Simulation summary

Calculations on NiGe(BO$_3$)$_2$ (space group R$\bar{3}$) (temperature: 300) with Boltzmann equation in r2SCAN+U (remark: without scattering by spins) yield a κ$_l$,avg at T = 300 K from r²SCAN+U of 21.4 W m⁻¹ K⁻¹, a lattice thermal conductivity along the least conductive direction at 300 K (BTE, r2SCAN+U) of 17.15 W m⁻¹ K⁻¹ and a κ$_{lat}$ anisotropy ratio (max/min) at 300 K from BTE calculations using r2SCAN with a Hubbard U correction of 1.38.
Calculations on SmAcBe$_2$O$_5$ (space group Cc) with DFT (r2SCAN) (remark: 4f moments left out) yield a magnetic moment per atom of 0.00 μ_B/atom.
With G0W0 with spin-orbit coupling, we obtain for LiBSe$_2$ (space group I$\bar{4}$2d) a calculated band gap of 3.34 eV.
Calculations on Mo$_3$AlGe$_4$Si (space group C2) with DFT (r2SCAN) yield a ρ of 7.92 g/cm3, an energy relative to competing phases of 43 meV per atom and an electronic density of states at the Fermi level N(E$_F$) of 0.33 per eV per atom.
With DFT (r2SCAN), we obtain for Ca7Si16O39 (space group R-3) a formation energy per atom of -3.08 eV/atom.
Calculations on LaRu$_3$IrSb$_{12}$ (space group R$\bar{3}$) with DFT (r2SCAN) yield a formation energy per atom of -0.47 eV/atom.
With r2SCAN+rVV10, we obtain for MgTi$_4$S$_7$ (space group P$\bar{3}$m1) a volume of 18.0 Å3/atom.
With hybrid DFT (HSE06), we obtain for PrHf2F11 (space group Ibam) (remark: 4f levels left out) a calculated band gap of 8.92 eV.
Calculations on Ba$_2$InTaO$_6$ (space group Fm$\bar{3}$m) (temperature: 300) with DFT (r2SCAN) yield a largest principal value of the r2SCAN BTE lattice thermal conductivity tensor at 300 K of 6.91 W m⁻¹ K⁻¹, a Tr(κ$_L$)/3 of the isotopically pure material at 300 K (BTE, r2SCAN functional) of 6.94 W m⁻¹ K⁻¹, a fractional four-phonon contribution to the inverse lifetime of heat-carrying phonons at 300 K from Boltzmann transport theory at the r2SCAN level of 14.8 %, a MFP below which phonons contribute 50% of κ$_{lat}$ at 300 K (r²SCAN, BTE) of 15.4 nm, a lattice thermal conductivity along the a axis at 300 K from the Boltzmann transport equation with r2SCAN of 6.91 W m⁻¹ K⁻¹ and a κ$_{lat}$,b (300 K, BTE, r2SCAN) of 6.91 W m⁻¹ K⁻¹.
Calculations on Sr2Ti2O5 (space group P4/mmm) with DFT (r2SCAN) yield a formation energy per atom of -3.21 eV/atom.
Calculations on the (201) surface of ScZr3N3 (space group Cm) with DFT (PBEsol) yield a specific surface energy of 2.16 J/m².
Calculations on the (210) surface of Nb6IrSi (space group F4132) with DFT (r2SCAN) yield a specific surface energy of 2.55 J/m².